First-principles data

At the PBEsol level, hafnium orthosilicate (P2_1) (remark: doubtful) shows a directional harmonic mean hole mass ⟨1/mh*⟩⁻¹ of 2.911 mₑ.
At the PBE level, Ni2WSb (Fm-3m) shows a ΔHf of 0.40 eV/atom.
According to PET-OMat-S (machine-learned potential), BaSrTi2O6 (I4mm) (-1% biaxial strain in the (100) plane) has a mean atomic volume of 12.7 Å^3/atom.
At the HSE06@PBE level, Ca2AsH (P-6m2) (at 6 GPa) shows a calculated minimum direct band gap of 2.599 eV.
According to LDA, SiSbI (P3m1) has a density of electronic states g(E) within roughly 0.2 eV on either side of the Fermi level of 0.459 states/eV per atom and an average band velocity magnitude at EF of 5.582 10⁵ m/s.
At the PBEsol level, TlAgNiF4 (I4mm) shows a ΔHf of -1.40 eV/atom.
According to MACE-MPA-0 (machine-learned potential), HfTaReZn (F-43m) has a mean atomic volume of 16.7 Å^3/atom.
At the PBE level, wurtzite zinc(II) selenide (+3% isotropic strain within the (0001) plane) shows an E_strain of 12.87 meV per atom and an average of the two in-plane principal stresses (tension taken as positive) of 3.183 GPa.
According to PBE, HfMoC (P3m1) (remark: doubtful: it includes the strain energy of another functional's geometry) has a ΔHf of -0.45 eV/atom.
According to r2SCAN+rVV10, tin monoselenide (F-43m) has a total-energy difference E − E_Pnma of 385.4 meV per atom.
At the MACE-MPA-0 (machine-learned potential) level, Zn3SeTe2 (P-3m1) shows a mean atomic volume of 22.3 Å^3/atom.
According to r²SCAN, magnesium germanium nitride (R3m) (+1.6% isotropic strain within the (0001) plane) (remark: without LO-TO splitting) has a top zone-centre optical mode of 822 1/cm.